Relaxed structures from a DFT study of Ti on Si's site at the perfect 60° dislocation in Si (Fd-3m)

They can include metastable forms and reference structures, such as a clean host or a free molecule. Learned potentials proposed many of the starting structures, and made any amorphous part.

The defect in the perfect supercell (Si575Ti, charge +2), relaxed in r2SCAN:
576
Lattice="20.0042 -18.8602 0 20.0042 18.8602 0 0 0 15.3993" pbc="T T T"
Si 20.006 -16.502 -0.001
Si 22.229 -15.719 -0.001
Si 11.114 -10.215 -0.001
Si 13.336 -9.43 -0.001
Si 13.336 -7.073 -0.001
Si 8.891 -6.288 0
Si 15.558 -6.287 -0.002
Si 8.892 -3.931 -0.001
Si 15.559 -3.93 -0.001
Si 4.449 -3.145 0
Si 11.114 -3.146 -0.001
Si 4.447 -0.788 -0.001
Si 11.114 -0.789 -0.001
Si 17.781 -0.786 0
Si 37.792 -0.782 -0.001
Si 0.007 0.002 -0.001
Si 6.67 -0.004 -0.001
Si 13.336 -0.005 0
Si 20.003 0 -0.001
Si 6.668 2.353 -0.001
Si 13.336 2.353 0.001
Si 20.004 2.357 0.002
Si 8.891 3.135 0
Si 15.559 3.137 0.003
Si 22.226 3.143 0
Si 8.889 5.492 -0.001
Si 15.563 5.493 0.008
Si 22.228 5.5 0.002
Si 11.112 6.274 0.001
Si 17.784 6.281 0.005
Si 24.45 6.286 0
Si 17.79 8.638 0.009
Si 24.451 8.643 0.002
Si 13.338 9.413 0.019
Si 20.01 9.428 0.005
Si 26.673 9.429 0
Si 20.012 11.785 0.007
Si 26.673 11.786 0.001
Si 15.575 12.576 0.019
Si 22.233 12.573 0.003
Si 22.231 14.93 0.001
Si 17.793 15.721 0.001
Si 18.896 -15.717 1.924
Si 18.892 -13.359 1.923
Si 25.559 -13.363 1.924
Si 14.449 -12.572 1.923
Si 21.115 -12.575 1.923
Si 14.447 -10.215 1.923
Si 21.112 -10.218 1.922
Si 27.78 -10.224 1.926
Si 10.002 -9.431 1.924
Si 16.67 -9.43 1.923
Si 23.336 -9.434 1.923
Si 10.001 -7.074 1.925
Si 16.669 -7.073 1.923
Si 23.332 -7.078 1.917
Si 30.007 -7.088 1.922
Si 12.224 -6.288 1.924
Si 18.892 -6.285 1.923
Si 25.558 -6.285 1.926
Si 5.559 -3.931 1.925
Si 12.225 -3.931 1.924
Si 18.891 -3.928 1.923
Si 25.56 -3.931 1.912
Si 32.244 -3.925 1.921
Si 7.781 -3.146 1.925
Si 14.448 -3.145 1.924
Si 21.114 -3.142 1.922
Si 27.787 -3.146 1.928
Si 34.47 -3.14 1.917
Si 1.116 -0.785 1.924
Si 7.78 -0.789 1.924
Si 14.447 -0.788 1.925
Si 21.114 -0.785 1.923
Si 27.785 -0.785 1.912
Si 34.458 -0.781 1.926
Si 3.338 -0.001 1.924
Si 10.003 -0.005 1.924
Si 16.669 -0.002 1.926
Si 23.336 0.001 1.922
Si 30.004 0.001 1.925
Si 36.683 0.002 1.923
Si 3.335 2.356 1.924
Si 10.002 2.352 1.925
Si 16.671 2.355 1.929
Si 23.337 2.359 1.924
Si 30.01 2.364 1.917
Si 36.676 2.36 1.924
Si 5.558 3.14 1.924
Si 12.224 3.136 1.926
Si 18.892 3.141 1.928
Si 25.559 3.144 1.923
Si 32.233 3.146 1.923
Si 12.225 5.493 1.926
Si 18.895 5.499 1.93
Si 25.561 5.501 1.925
Si 32.23 5.505 1.923
Si 7.78 6.278 1.923
Si 14.449 6.273 1.933
Si 21.116 6.285 1.928
Si 27.783 6.287 1.924
Si 14.461 8.628 1.935
Si 21.118 8.642 1.93
Si 27.784 8.644 1.925
Si 10.005 9.411 1.917
Si 16.677 9.425 1.933
Si 23.34 9.429 1.928
Si 16.689 11.78 1.934
Si 23.34 11.786 1.929
Si 18.906 12.575 1.933
Si 25.563 12.572 1.927
Si 18.9 14.932 1.926
Si 21.122 15.718 1.926
Si 32.27 -6.316 1.969
Si 20.006 -16.502 3.849
Si 22.229 -15.718 3.849
Si 15.56 -13.357 3.848
Si 22.226 -13.361 3.848
Si 17.783 -12.573 3.848
Si 24.449 -12.578 3.848
Si 11.114 -10.215 3.849
Si 17.781 -10.216 3.848
Si 24.446 -10.221 3.848
Si 13.337 -9.43 3.849
Si 20.003 -9.431 3.848
Si 26.669 -9.438 3.848
Si 13.336 -7.073 3.848
Si 20.004 -7.074 3.845
Si 26.672 -7.082 3.841
Si 15.559 -6.287 3.848
Si 22.228 -6.286 3.845
Si 28.892 -6.278 3.847
Si 8.892 -3.931 3.849
Si 15.559 -3.93 3.849
Si 22.228 -3.93 3.843
Si 11.114 -3.146 3.849
Si 17.781 -3.142 3.849
Si 24.452 -3.143 3.843
Si 31.108 -3.144 3.846
Si 4.447 -0.788 3.849
Si 11.114 -0.789 3.849
Si 24.45 -0.786 3.843
Si 31.127 -0.783 3.841
Si 37.791 -0.782 3.85
Si 0.005 0.001 3.849
Si 6.67 -0.003 3.849
Si 13.336 -0.004 3.85
Si 20.003 0 3.85
Si 26.672 -0.003 3.844
Si 33.347 0.005 3.848
Si 6.668 2.354 3.849
Si 26.674 2.356 3.844
Si 33.344 2.362 3.848
Si 8.89 3.137 3.849
Si 28.895 3.142 3.846
Si 35.567 3.146 3.848
Si 8.888 5.494 3.85
Si 28.897 5.501 3.846
Si 11.111 6.277 3.849
Si 31.119 6.287 3.848
Si 17.789 15.721 3.849
Si 8.89 -6.288 3.851
Si 28.891 -3.927 3.852
Si 35.57 -3.924 3.852
Si 4.449 -3.145 3.85
Si 17.78 -0.784 3.851
Si 13.336 2.354 3.851
Si 20.004 2.358 3.852
Si 15.558 3.138 3.855
Si 22.226 3.143 3.85
Si 15.561 5.495 3.859
Si 22.227 5.501 3.853
Si 17.782 6.283 3.857
Si 24.449 6.286 3.851
Si 11.109 8.636 3.852
Si 17.786 8.64 3.859
Si 24.45 8.643 3.853
Si 13.335 9.405 3.854
Si 20.007 9.429 3.857
Si 26.672 9.429 3.851
Si 13.378 11.758 3.9
Si 20.01 11.786 3.858
Si 26.671 11.786 3.852
Si 15.582 12.581 3.853
Si 22.231 12.574 3.855
Si 22.23 14.93 3.851
Si 18.896 -15.716 5.773
Si 18.893 -13.359 5.773
Si 25.558 -13.364 5.773
Si 14.449 -12.572 5.773
Si 21.115 -12.575 5.773
Si 14.448 -10.215 5.773
Si 21.113 -10.218 5.772
Si 27.779 -10.224 5.773
Si 10.003 -9.431 5.774
Si 16.67 -9.43 5.773
Si 23.336 -9.433 5.771
Si 10.003 -7.074 5.774
Si 16.671 -7.073 5.772
Si 23.338 -7.076 5.768
Si 30.005 -7.083 5.768
Si 12.225 -6.288 5.774
Si 18.893 -6.286 5.771
Si 25.561 -6.287 5.766
Si 32.218 -6.279 5.789
Si 5.558 -3.931 5.775
Si 12.226 -3.931 5.774
Si 18.894 -3.929 5.771
Si 25.558 -3.931 5.769
Si 32.238 -3.925 5.768
Si 7.781 -3.146 5.774
Si 14.448 -3.145 5.774
Si 21.117 -3.143 5.77
Si 27.777 -3.139 5.775
Si 34.457 -3.137 5.773
Si 1.114 -0.785 5.774
Si 7.78 -0.789 5.774
Si 14.448 -0.787 5.775
Si 21.116 -0.786 5.772
Si 27.784 -0.783 5.769
Si 34.458 -0.78 5.773
Si 3.337 -0.001 5.774
Si 10.003 -0.004 5.774
Si 16.669 0.001 5.778
Si 23.338 -0.001 5.77
Si 30.007 0 5.766
Si 36.68 0.004 5.773
Si 3.334 2.356 5.774
Si 10.001 2.353 5.774
Si 16.669 2.36 5.781
Si 23.339 2.357 5.773
Si 30.01 2.358 5.768
Si 36.677 2.361 5.773
Si 5.557 3.139 5.774
Si 12.223 3.138 5.775
Si 18.892 3.143 5.779
Si 25.561 3.141 5.771
Si 32.231 3.146 5.772
Si 12.222 5.496 5.776
Si 18.893 5.501 5.781
Si 25.563 5.499 5.773
Si 32.23 5.503 5.772
Si 7.777 6.279 5.773
Si 14.443 6.282 5.782
Si 21.115 6.286 5.78
Si 27.784 6.285 5.772
Si 14.45 8.641 5.789
Si 21.116 8.643 5.781
Si 27.785 8.643 5.774
Si 9.996 9.422 5.774
Si 16.67 9.429 5.785
Si 23.338 9.429 5.779
Si 16.674 11.785 5.788
Si 23.336 11.785 5.781
Si 18.896 12.577 5.782
Si 25.56 12.572 5.779
Si 18.896 14.934 5.776
Si 21.12 15.718 5.775
Si 20.006 -16.502 7.698
Si 22.228 -15.718 7.698
Si 15.56 -13.356 7.697
Si 22.225 -13.361 7.697
Si 17.782 -12.572 7.698
Si 24.448 -12.578 7.697
Si 11.114 -10.215 7.698
Si 17.781 -10.216 7.697
Si 24.445 -10.221 7.696
Si 13.337 -9.43 7.698
Si 20.003 -9.43 7.696
Si 26.667 -9.435 7.695
Si 13.337 -7.073 7.698
Si 20.003 -7.073 7.695
Si 26.666 -7.078 7.691
Si 8.892 -6.288 7.699
Si 15.56 -6.287 7.697
Si 22.225 -6.287 7.692
Si 28.885 -6.285 7.687
Si 8.892 -3.931 7.699
Si 15.56 -3.93 7.698
Si 22.226 -3.93 7.695
Si 28.894 -3.929 7.694
Si 35.569 -3.921 7.699
Si 4.448 -3.145 7.7
Si 11.115 -3.146 7.699
Si 17.783 -3.144 7.697
Si 24.447 -3.142 7.694
Si 31.112 -3.135 7.687
Si 4.447 -0.788 7.699
Si 11.114 -0.789 7.699
Si 17.782 -0.787 7.699
Si 24.449 -0.786 7.694
Si 31.121 -0.779 7.691
Si 37.79 -0.781 7.698
Si 0.005 0.002 7.699
Si 6.669 -0.004 7.699
Si 13.336 -0.003 7.699
Si 20.005 -0.001 7.698
Si 26.67 0.002 7.694
Si 33.343 0.006 7.695
Si 6.667 2.353 7.698
Si 13.335 2.355 7.7
Si 20.006 2.356 7.701
Si 26.673 2.359 7.696
Si 33.343 2.363 7.696
Si 8.889 3.137 7.699
Si 15.554 3.146 7.707
Si 22.228 3.142 7.699
Si 28.895 3.144 7.693
Si 35.566 3.147 7.697
Si 8.887 5.494 7.698
Si 15.556 5.509 7.71
Si 22.229 5.499 7.701
Si 28.897 5.502 7.696
Si 11.109 6.278 7.7
Si 17.779 6.287 7.709
Si 24.451 6.284 7.699
Si 31.119 6.288 7.697
Si 11.106 8.635 7.699
Si 17.78 8.645 7.71
Si 24.452 8.641 7.701
Si 13.324 9.429 7.714
Si 20.003 9.43 7.709
Si 26.674 9.428 7.699
Si 13.344 11.782 7.713
Si 19.996 11.786 7.709
Si 26.674 11.785 7.7
Si 15.556 12.583 7.713
Si 22.223 12.574 7.707
Si 22.228 14.931 7.7
Si 17.788 15.722 7.7
Si 18.896 -15.715 9.623
Si 18.892 -13.358 9.622
Si 25.557 -13.365 9.622
Si 14.449 -12.571 9.622
Si 21.115 -12.575 9.622
Si 14.448 -10.214 9.623
Si 21.112 -10.218 9.621
Si 27.775 -10.225 9.619
Si 10.003 -9.431 9.623
Si 16.671 -9.429 9.622
Si 23.334 -9.433 9.62
Si 10.003 -7.074 9.624
Si 16.671 -7.072 9.622
Si 23.332 -7.076 9.617
Si 29.985 -7.084 9.615
Si 12.226 -6.288 9.623
Si 18.893 -6.286 9.621
Si 25.552 -6.286 9.611
Si 32.192 -6.261 9.642
Si 5.558 -3.932 9.624
Si 12.226 -3.931 9.623
Si 18.893 -3.929 9.623
Si 25.558 -3.93 9.617
Si 32.233 -3.906 9.615
Si 7.781 -3.146 9.624
Si 14.448 -3.145 9.623
Si 21.115 -3.143 9.621
Si 27.779 -3.14 9.615
Si 34.456 -3.133 9.62
Si 1.115 -0.785 9.623
Si 7.78 -0.789 9.623
Si 14.448 -0.788 9.624
Si 21.116 -0.786 9.623
Si 27.784 -0.783 9.617
Si 34.457 -0.776 9.619
Si 3.337 -0.002 9.623
Si 10.003 -0.005 9.624
Si 16.67 -0.002 9.624
Si 23.337 0 9.62
Si 30.003 0.008 9.611
Si 36.681 0.005 9.622
Si 3.334 2.355 9.623
Si 10.001 2.352 9.624
Si 16.671 2.357 9.627
Si 23.339 2.357 9.623
Si 30.008 2.364 9.617
Si 36.677 2.362 9.622
Si 5.556 3.139 9.623
Si 12.223 3.136 9.626
Si 18.893 3.141 9.626
Si 25.561 3.143 9.622
Si 32.23 3.148 9.62
Si 12.219 5.494 9.626
Si 18.895 5.498 9.629
Si 25.562 5.5 9.624
Si 32.23 5.505 9.622
Si 7.776 6.278 9.622
Si 14.437 6.287 9.643
Si 21.117 6.285 9.626
Si 27.785 6.286 9.622
Si 21.118 8.641 9.629
Si 27.785 8.643 9.624
Si 14.444 8.656 9.636
Si 9.992 9.422 9.62
Si 16.666 9.431 9.645
Si 23.34 9.428 9.626
Si 16.659 11.785 9.634
Si 23.339 11.785 9.627
Si 18.889 12.581 9.642
Si 25.562 12.572 9.625
Si 18.897 14.936 9.626
Si 21.121 15.719 9.626
Si 20.006 -16.501 11.548
Si 22.229 -15.718 11.548
Si 15.56 -13.355 11.547
Si 22.224 -13.361 11.547
Si 17.783 -12.572 11.547
Si 24.447 -12.579 11.547
Si 11.114 -10.215 11.548
Si 17.781 -10.215 11.547
Si 24.443 -10.222 11.544
Si 13.337 -9.43 11.548
Si 20.003 -9.43 11.546
Si 26.665 -9.438 11.542
Si 13.337 -7.073 11.548
Si 20.002 -7.073 11.546
Si 26.66 -7.082 11.531
Si 8.892 -6.288 11.549
Si 15.559 -6.287 11.547
Si 22.224 -6.286 11.542
Si 28.875 -6.285 11.539
Si 8.892 -3.931 11.549
Si 15.559 -3.93 11.548
Si 22.226 -3.929 11.546
Si 28.897 -3.93 11.533
Si 35.57 -3.904 11.547
Si 4.449 -3.145 11.549
Si 11.115 -3.146 11.548
Si 17.781 -3.144 11.547
Si 24.448 -3.141 11.541
Si 31.11 -3.126 11.538
Si 4.447 -0.788 11.548
Si 11.114 -0.789 11.548
Si 17.782 -0.786 11.549
Si 24.448 -0.784 11.545
Si 31.123 -0.771 11.531
Si 37.793 -0.778 11.547
Si 0.007 0.003 11.548
Si 6.669 -0.005 11.549
Si 13.336 -0.004 11.549
Si 20.004 -0.001 11.547
Si 26.67 0 11.541
Si 33.345 0.009 11.542
Si 6.666 2.352 11.548
Si 26.673 2.358 11.547
Si 33.344 2.366 11.544
Si 8.889 3.134 11.549
Si 22.227 3.142 11.548
Si 28.894 3.145 11.543
Si 35.567 3.148 11.547
Si 8.884 5.49 11.547
Si 28.896 5.503 11.547
Si 24.45 6.286 11.549
Si 31.118 6.288 11.547
Si 11.091 8.628 11.547
Si 26.674 9.428 11.549
Si 13.394 11.746 11.452
Si 26.673 11.786 11.549
Si 22.23 14.93 11.55
Si 13.336 2.353 11.55
Si 20.005 2.356 11.55
Si 15.558 3.138 11.552
Si 15.561 5.497 11.557
Si 22.228 5.499 11.551
Si 11.107 6.271 11.552
Si 17.783 6.282 11.555
Si 17.788 8.638 11.559
Si 24.451 8.643 11.551
Si 13.308 9.417 11.6
Si 20.009 9.428 11.554
Si 20.008 11.785 11.557
Si 15.561 12.601 11.598
Si 22.231 12.573 11.552
Si 17.794 15.726 11.552
Si 30.07 -7.106 13.386
Si 25.55 -6.282 13.447
Si 32.281 -3.977 13.387
Si 29.998 0.009 13.448
Si 18.898 -15.713 13.473
Si 18.893 -13.357 13.473
Si 25.555 -13.368 13.472
Si 14.449 -12.572 13.472
Si 21.116 -12.574 13.472
Si 14.448 -10.215 13.473
Si 21.112 -10.217 13.472
Si 27.772 -10.235 13.463
Si 10.002 -9.431 13.473
Si 16.67 -9.43 13.473
Si 23.336 -9.433 13.469
Si 10.002 -7.074 13.474
Si 16.669 -7.073 13.473
Si 23.328 -7.077 13.469
Si 12.225 -6.288 13.473
Si 18.892 -6.286 13.471
Si 5.559 -3.931 13.474
Si 12.225 -3.931 13.473
Si 18.892 -3.929 13.472
Si 25.556 -3.926 13.469
Si 7.781 -3.146 13.474
Si 14.448 -3.145 13.473
Si 21.114 -3.142 13.47
Si 27.782 -3.142 13.452
Si 34.464 -3.124 13.478
Si 1.115 -0.786 13.474
Si 7.78 -0.789 13.473
Si 14.448 -0.788 13.474
Si 21.114 -0.785 13.473
Si 27.78 -0.783 13.469
Si 34.465 -0.769 13.463
Si 3.337 -0.002 13.474
Si 10.003 -0.005 13.474
Si 16.67 -0.002 13.474
Si 23.336 0.001 13.47
Si 36.688 0.01 13.473
Si 3.333 2.354 13.473
Si 10.001 2.352 13.474
Si 16.671 2.355 13.476
Si 23.337 2.358 13.473
Si 30.008 2.368 13.469
Si 36.679 2.366 13.472
Si 5.556 3.136 13.473
Si 12.224 3.135 13.475
Si 18.893 3.14 13.476
Si 25.559 3.144 13.471
Si 32.232 3.147 13.469
Si 12.224 5.493 13.476
Si 18.896 5.497 13.479
Si 25.561 5.501 13.474
Si 32.23 5.505 13.472
Si 7.774 6.271 13.473
Si 14.447 6.273 13.483
Si 21.117 6.285 13.476
Si 27.783 6.287 13.473
Si 14.461 8.63 13.497
Si 21.119 8.642 13.479
Si 27.784 8.644 13.474
Si 9.987 9.412 13.478
Si 16.678 9.424 13.484
Si 23.341 9.429 13.476
Si 16.686 11.778 13.496
Si 23.341 11.786 13.477
Si 18.905 12.576 13.483
Si 25.563 12.572 13.475
Si 18.9 14.933 13.476
Si 21.122 15.718 13.475
Ti 31.361 -5.674 14.977
Si 13.379 11.756 15.315
Si 15.56 -13.356 15.398
Si 22.224 -13.361 15.398
Si 17.783 -12.572 15.398
Si 24.449 -12.581 15.397
Si 17.78 -10.215 15.397
Si 24.439 -10.223 15.396
Si 26.671 -9.458 15.393
Si 20.003 -9.43 15.397
Si 20.001 -7.073 15.396
Si 26.616 -7.105 15.379
Si 22.224 -6.285 15.394
Si 28.842 -6.318 15.379
Si 22.223 -3.929 15.395
Si 28.891 -3.927 15.384
Si 35.577 -3.929 15.393
Si 17.781 -3.143 15.398
Si 24.445 -3.14 15.392
Si 31.129 -3.084 15.378
Si 24.446 -0.783 15.395
Si 31.129 -0.722 15.379
Si 26.668 0.003 15.392
Si 33.367 0.01 15.393
Si 26.671 2.36 15.396
Si 33.344 2.37 15.396
Si 28.893 3.145 15.395
Si 35.569 3.147 15.397
Si 28.895 5.504 15.397
Si 31.118 6.287 15.398
Si 11.117 8.631 15.393
